At the HSE03 level, RbLiZnO2 [C2/m] shows a calculated band gap E_g of 3.6 eV.

At the sX-LDA level, the (100) surface plane of TlAlPo2 [I4/mcm, #140] (8.6 Å thin film) shows an ionisation energy of 5.5 eV.